DFT results

InGaZnO4 (amorphous, quench rate = 270 K/ps), O vacancy holding one H (charge 0; as H on metal; the missing O was bonded to 1 In, 1 Ga and 2 Zn; nearest metals Ga at 1.8 Å, Zn at 2.1 Å, In at 2.4 Å, Zn at 2.6 Å and Ga at 2.6 Å) | HSE06 on r2SCAN geometries (remark: not checked against measurements; a learned potential made the glass; this form is never the stable one in HSE06) | standard deviation σ of the entire In, Ga and H hyperfine pattern in ESR: 181.1 mT | rms EPR linewidth ΔB_rms (whole pattern, In, Ga and H hyperfine structure, top-contributing nucleus left out): 45.6 mT | spin PR (fraction of the ~170-atom supercell): 0.046
amorphous In-Zn-O with In:Zn = 1:1, O vacancy (charge +1; the missing O was bonded to 2 In and 3 Zn; nearest metals Zn at 1.9 Å, In at 2.2 Å, Zn at 2.4 Å, Zn at 2.6 Å and In at 2.6 Å) | r²SCAN (remark: not checked against measurements; a learned potential made the glass; it may ionize in a larger cell; this form is never the stable one in HSE06) | standard deviation σ of the entire In, Ga and H hyperfine pattern in ESR: 179.2 mT | rms EPR linewidth ΔB_rms (whole pattern, In, Ga and H hyperfine structure, top-contributing nucleus left out): 17.5 mT | spin PR (fraction of the ~160-atom supercell): 0.085
amorphous In-Ga-Zn oxide (In:Ga:Zn = 1:2:1), O vacancy holding one H (charge 0; as H on metal; the missing O was bonded to 2 Ga and 1 Zn; nearest metals Ga at 1.6 Å, Zn at 2.1 Å, Ga at 2.3 Å, Ga at 3.1 Å and Zn at 3.1 Å) | r²SCAN (remark: not checked against measurements; a learned potential made the glass; this form is never the stable one in HSE06) | standard deviation σ of the entire In, Ga and H hyperfine pattern in ESR: 58.0 mT | rms EPR linewidth ΔB_rms (whole pattern, In, Ga and H hyperfine structure, top-contributing nucleus left out): 4.6 mT | spin PR (fraction of the ~170-atom supercell): 0.041
amorphous In-Ga oxide (In:Ga = 1:2), O vacancy (charge +1; the missing O was bonded to 2 In and 2 Ga; nearest metals Ga at 1.8 Å, In at 2.1 Å, In at 2.2 Å, Ga at 2.5 Å and Ga at 3.8 Å) | HSE06 on r2SCAN geometries (remark: not checked against measurements; a learned potential made the glass; this form is never the stable one in HSE06) | standard deviation σ of the entire In, Ga and H hyperfine pattern in ESR: 68.8 mT | rms EPR linewidth ΔB_rms (whole pattern, In, Ga and H hyperfine structure, top-contributing nucleus left out): 33.8 mT | spin PR (fraction of the ~180-atom supercell): 0.039
amorphous Ga-Zn oxide (Ga:Zn = 1:1), interstitial H (charge 0; with a neutral H atom or a hole on O) | LAK on r2SCAN geometries (remark: not checked against measurements; a learned potential made the glass; such forms are almost never the stable ones; some sites aren't minima in HSE06; some sites ionize in HSE06) | SD of the complete ESR hyperfine pattern from In, Ga and H (8-site average): 14.3 mT | square root of the second central moment of the full In, Ga and H EPR hyperfine pattern, minimum over 8 sites: 12.5 mT | rms width of the whole ESR spectrum from In, Ga and H hyperfine splittings (largest of 8 sites): 19.4 mT | 1σ scatter over 8 sites in the square root of the second central moment of the full ESR spectrum from In, Ga and H hyperfine splittings: 2.4 mT
amorphous In-Zn-O with In:Zn = 1:2, O vacancy holding two H (charge +1; as two H on metals; the missing O was bonded to 2 In and 2 Zn; nearest metals Zn at 1.9 Å, In at 2.1 Å, In at 2.3 Å, Zn at 3.0 Å and Zn at 3.4 Å) | LAK on r2SCAN geometries (remark: not checked against measurements; a learned potential made the glass; this form is never the stable one in HSE06) | standard deviation σ of the entire In, Ga and H hyperfine pattern in ESR: 15.5 mT | rms EPR linewidth ΔB_rms (whole pattern, In, Ga and H hyperfine structure, top-contributing nucleus left out): 7.6 mT | spin PR (fraction of the ~160-atom supercell): 0.055
amorphous In-Ga-Zn oxide (In:Ga:Zn = 2:1:1), O vacancy (charge +1; the missing O was bonded to 3 In and 1 Ga; nearest metals In at 1.9 Å, In at 2.0 Å, Ga at 2.4 Å, In at 2.8 Å and Zn at 3.3 Å) | r²SCAN (remark: not checked against measurements; a learned potential made the glass; it may ionize in a larger cell; this form is never the stable one in HSE06) | standard deviation σ of the entire In, Ga and H hyperfine pattern in ESR: 406.3 mT | rms EPR linewidth ΔB_rms (whole pattern, In, Ga and H hyperfine structure, top-contributing nucleus left out): 39.9 mT | spin PR (fraction of the ~170-atom supercell): 0.051
amorphous Ga-Zn-O with Ga:Zn = 1:5, interstitial H (charge 0; as H on metal; nearest metals Zn at 1.8 Å, Zn at 1.8 Å, Zn at 2.7 Å, Zn at 2.9 Å and Zn at 2.9 Å) | HSE06 on r2SCAN geometries (remark: not checked against measurements; a learned potential made the glass; this form is never the stable one in HSE06) | standard deviation σ of the entire In, Ga and H hyperfine pattern in ESR: 14.8 mT | rms EPR linewidth ΔB_rms (whole pattern, In, Ga and H hyperfine structure, top-contributing nucleus left out): 0.4 mT | spin PR (fraction of the ~150-atom supercell): 0.048
amorphous In-Ga-O with In:Ga = 1:5, O vacancy holding two H (charge +1; as H2; the missing O was bonded to 1 In and 2 Ga; nearest metals Ga at 1.9 Å, Ga at 2.2 Å, In at 2.4 Å, Ga at 3.3 Å and Ga at 3.6 Å) | r²SCAN (remark: not checked against measurements; a learned potential made the glass; this form is never the stable one in HSE06) | standard deviation σ of the entire In, Ga and H hyperfine pattern in ESR: 61.8 mT | rms EPR linewidth ΔB_rms (whole pattern, In, Ga and H hyperfine structure, top-contributing nucleus left out): 31.7 mT | spin PR (fraction of the ~180-atom supercell): 0.045
amorphous oxide with a metal composition of In:Ga:Zn = 1:3:2, O vacancy (charge +1; the missing O was bonded to 1 In, 1 Ga and 1 Zn; nearest metals In at 2.3 Å, Zn at 2.3 Å, Ga at 2.6 Å, Zn at 3.2 Å and Ga at 3.6 Å) | HSE06 on r2SCAN geometries (remark: not checked against measurements; a learned potential made the glass; it may ionize in a larger cell; this form is never the stable one in HSE06) | standard deviation σ of the entire In, Ga and H hyperfine pattern in ESR: 264.7 mT | rms EPR linewidth ΔB_rms (whole pattern, In, Ga and H hyperfine structure, top-contributing nucleus left out): 16.4 mT | spin PR (fraction of the ~170-atom supercell): 0.044
amorphous oxide with a metal composition of In:Ga:Zn = 1:1:4, O vacancy (charge +1; the missing O was bonded to 2 Ga and 1 Zn; nearest metals Ga at 1.6 Å, Zn at 1.8 Å, Ga at 2.0 Å, Ga at 3.3 Å and Ga at 3.4 Å) | LAK on r2SCAN geometries (remark: not checked against measurements; a learned potential made the glass; it may ionize in a larger cell; this form is never the stable one in HSE06) | standard deviation σ of the entire In, Ga and H hyperfine pattern in ESR: 66.4 mT | rms EPR linewidth ΔB_rms (whole pattern, In, Ga and H hyperfine structure, top-contributing nucleus left out): 32.2 mT | spin PR (fraction of the ~160-atom supercell): 0.063
amorphous oxide with a metal composition of In:Ga:Zn = 5:1:3, O vacancy (charge +1; the missing O was bonded to 1 In, 1 Ga and 1 Zn; nearest metals Ga at 1.6 Å, Zn at 1.7 Å, In at 2.3 Å, Zn at 3.4 Å and In at 3.5 Å) | r²SCAN (remark: not checked against measurements; a learned potential made the glass; it may ionize in a larger cell; this form is never the stable one in HSE06) | standard deviation σ of the entire In, Ga and H hyperfine pattern in ESR: 48.2 mT | rms EPR linewidth ΔB_rms (whole pattern, In, Ga and H hyperfine structure, top-contributing nucleus left out): 13.4 mT | spin PR (fraction of the ~170-atom supercell): 0.052
amorphous oxide with a metal composition of In:Ga:Zn = 1:4:1, O vacancy (charge +1; the missing O was bonded to 1 In and 2 Ga; nearest metals In at 1.2 Å, Ga at 2.6 Å, Ga at 3.1 Å, Ga at 3.3 Å and Zn at 3.4 Å) | LAK on r2SCAN geometries (remark: not checked against measurements; a learned potential made the glass; this form is never the stable one in HSE06) | standard deviation σ of the entire In, Ga and H hyperfine pattern in ESR: 871.0 mT | rms EPR linewidth ΔB_rms (whole pattern, In, Ga and H hyperfine structure, top-contributing nucleus left out): 6.5 mT | spin PR (fraction of the ~170-atom supercell): 0.021
amorphous oxide with a metal composition of In:Ga:Zn = 2:1:2, O vacancy (charge +1; the missing O was bonded to 1 In and 2 Ga; nearest metals Ga at 1.7 Å, Ga at 1.9 Å, In at 2.6 Å, Ga at 3.1 Å and Zn at 3.4 Å) | LAK on r2SCAN geometries (remark: not checked against measurements; a learned potential made the glass; this form is never the stable one in HSE06) | standard deviation σ of the entire In, Ga and H hyperfine pattern in ESR: 55.7 mT | rms EPR linewidth ΔB_rms (whole pattern, In, Ga and H hyperfine structure, top-contributing nucleus left out): 33.8 mT | spin PR (fraction of the ~160-atom supercell): 0.056
Ga2O3 in the amorphous phase, O vacancy (charge +1; the missing O was bonded to 3 Ga; nearest metals Ga at 1.7 Å, Ga at 1.9 Å, Ga at 2.0 Å, Ga at 3.1 Å and Ga at 3.4 Å) | r²SCAN (remark: not checked against measurements; a learned potential made the glass; this form is never the stable one in HSE06) | standard deviation σ of the entire In, Ga and H hyperfine pattern in ESR: 81.0 mT | rms EPR linewidth ΔB_rms (whole pattern, In, Ga and H hyperfine structure, top-contributing nucleus left out): 13.9 mT | spin PR (fraction of the ~180-atom supercell): 0.040
amorphous Ga-Zn-O with Ga:Zn = 1:2, O vacancy holding one H (charge 0; as H on metal; the missing O was bonded to 3 Ga; nearest metals Ga at 1.7 Å, Ga at 1.9 Å, Ga at 2.1 Å, Zn at 2.6 Å and Zn at 3.4 Å) | LAK on r2SCAN geometries (remark: not checked against measurements; a learned potential made the glass; it may ionize in a larger cell; this form is never the stable one in HSE06) | standard deviation σ of the entire In, Ga and H hyperfine pattern in ESR: 89.4 mT | rms EPR linewidth ΔB_rms (whole pattern, In, Ga and H hyperfine structure, top-contributing nucleus left out): 7.8 mT | spin PR (fraction of the ~160-atom supercell): 0.040
amorphous oxide with a metal composition of In:Ga:Zn = 2:3:1, O vacancy holding one H (charge 0; as H on metal; the missing O was bonded to 1 In and 2 Ga; nearest metals In at 1.8 Å, Ga at 1.9 Å, Ga at 2.4 Å, Zn at 2.8 Å and In at 3.0 Å) | LAK on r2SCAN geometries (remark: not checked against measurements; a learned potential made the glass; this form is never the stable one in HSE06) | standard deviation σ of the entire In, Ga and H hyperfine pattern in ESR: 118.9 mT | rms EPR linewidth ΔB_rms (whole pattern, In, Ga and H hyperfine structure, top-contributing nucleus left out): 70.5 mT | spin PR (fraction of the ~170-atom supercell): 0.050
amorphous In-Zn oxide (In:Zn = 1:3), interstitial H (charge 0; as H on metal; nearest metals Zn at 1.8 Å, Zn at 1.8 Å, Zn at 2.4 Å, Zn at 3.0 Å and Zn at 3.1 Å) | r²SCAN (remark: not checked against measurements; a learned potential made the glass; the structure isn't a minimum in HSE06; this form is never the stable one in HSE06) | standard deviation σ of the entire In, Ga and H hyperfine pattern in ESR: 13.5 mT | rms EPR linewidth ΔB_rms (whole pattern, In, Ga and H hyperfine structure, top-contributing nucleus left out): 5.7 mT | spin PR (fraction of the ~150-atom supercell): 0.058
amorphous oxide with a metal composition of In:Ga:Zn = 3:1:2, O vacancy holding one H (charge 0; with one electron trapped on metals) | r²SCAN (remark: not checked against measurements; a learned potential made the glass; such forms are almost never the stable ones; most sites may ionize in a larger cell) | SD of the complete ESR hyperfine pattern from In, Ga and H (4-site average): 425.2 mT | square root of the second central moment of the full In, Ga and H EPR hyperfine pattern, minimum over 4 sites: 64.5 mT | rms width of the whole ESR spectrum from In, Ga and H hyperfine splittings (largest of 4 sites): 707.9 mT | 1σ scatter over 4 sites in the square root of the second central moment of the full ESR spectrum from In, Ga and H hyperfine splittings: 294.7 mT
amorphous In-Zn-O with In:Zn = 2:1, O vacancy (charge +1; the missing O was bonded to 4 In; nearest metals In at 1.7 Å, In at 2.4 Å, In at 2.5 Å, In at 2.8 Å and Zn at 3.6 Å) | LAK on r2SCAN geometries (remark: not checked against measurements; a learned potential made the glass; it may ionize in a larger cell; this form is never the stable one in HSE06) | standard deviation σ of the entire In, Ga and H hyperfine pattern in ESR: 409.6 mT | rms EPR linewidth ΔB_rms (whole pattern, In, Ga and H hyperfine structure, top-contributing nucleus left out): 11.3 mT | spin PR (fraction of the ~170-atom supercell): 0.040
amorphous In-Ga-O with In:Ga = 1:1, O vacancy (charge +1; the missing O was bonded to 1 In and 2 Ga; nearest metals Ga at 1.7 Å, Ga at 2.0 Å, In at 2.3 Å, In at 3.5 Å and In at 3.5 Å) | HSE06 on r2SCAN geometries (remark: not checked against measurements; a learned potential made the glass; this form is never the stable one in HSE06) | standard deviation σ of the entire In, Ga and H hyperfine pattern in ESR: 69.1 mT | rms EPR linewidth ΔB_rms (whole pattern, In, Ga and H hyperfine structure, top-contributing nucleus left out): 35.1 mT | spin PR (fraction of the ~180-atom supercell): 0.040
amorphous oxide with a metal composition of In:Ga:Zn = 2:1:3, O vacancy holding one H (charge 0; as H on metal; the missing O was bonded to 2 In and 1 Zn; nearest metals Zn at 1.8 Å, In at 2.1 Å, In at 2.3 Å, In at 3.4 Å and Zn at 3.4 Å) | r²SCAN (remark: not checked against measurements; a learned potential made the glass; it may ionize in a larger cell; this form is never the stable one in HSE06) | standard deviation σ of the entire In, Ga and H hyperfine pattern in ESR: 240.4 mT | rms EPR linewidth ΔB_rms (whole pattern, In, Ga and H hyperfine structure, top-contributing nucleus left out): 168.1 mT | spin PR (fraction of the ~160-atom supercell): 0.071
amorphous In-Ga-O with In:Ga = 3:1, O vacancy (charge +1; the missing O was bonded to 3 In and 1 Ga; nearest metals Ga at 1.7 Å, In at 1.9 Å, In at 2.4 Å, In at 3.2 Å and Ga at 3.4 Å) | HSE06 on r2SCAN geometries (remark: not checked against measurements; a learned potential made the glass; it may ionize in a larger cell; this form is never the stable one in HSE06) | standard deviation σ of the entire In, Ga and H hyperfine pattern in ESR: 318.7 mT | rms EPR linewidth ΔB_rms (whole pattern, In, Ga and H hyperfine structure, top-contributing nucleus left out): 45.3 mT | spin PR (fraction of the ~180-atom supercell): 0.049
amorphous Ga-Zn oxide (Ga:Zn = 2:1), O vacancy holding one H (charge 0; as H on metal; the missing O was bonded to 3 Ga; nearest metals Ga at 1.5 Å, Ga at 2.0 Å, Ga at 2.7 Å, Zn at 2.8 Å and Zn at 3.4 Å) | r²SCAN (remark: not checked against measurements; a learned potential made the glass; this form is never the stable one in HSE06) | standard deviation σ of the entire In, Ga and H hyperfine pattern in ESR: 42.4 mT | rms EPR linewidth ΔB_rms (whole pattern, In, Ga and H hyperfine structure, top-contributing nucleus left out): 4.4 mT | spin PR (fraction of the ~170-atom supercell): 0.041
amorphous Ga-Zn-O with Ga:Zn = 5:1, O vacancy holding one H (charge 0; as H on metal; the missing O was bonded to 2 Ga and 1 Zn; nearest metals Ga at 1.7 Å, Ga at 1.8 Å, Zn at 2.4 Å, Ga at 2.9 Å and Ga at 3.1 Å) | LAK on r2SCAN geometries (remark: not checked against measurements; a learned potential made the glass; this form is never the stable one in HSE06) | standard deviation σ of the entire In, Ga and H hyperfine pattern in ESR: 50.1 mT | rms EPR linewidth ΔB_rms (whole pattern, In, Ga and H hyperfine structure, top-contributing nucleus left out): 20.0 mT | spin PR (fraction of the ~170-atom supercell): 0.045
amorphous oxide with a metal composition of In:Ga:Zn = 1:1:2, O vacancy (charge +1) | HSE06 on r2SCAN geometries (remark: not checked against measurements; a learned potential made the glass; such forms are almost never the stable ones; some sites may ionize in a larger cell; some sites aren't minima in HSE06) | SD of the complete ESR hyperfine pattern from In, Ga and H (36-site average): 183.7 mT | square root of the second central moment of the full In, Ga and H EPR hyperfine pattern, minimum over 36 sites: 16.2 mT | rms width of the whole ESR spectrum from In, Ga and H hyperfine splittings (largest of 36 sites): 557.2 mT | 1σ scatter over 36 sites in the square root of the second central moment of the full ESR spectrum from In, Ga and H hyperfine splittings: 163.8 mT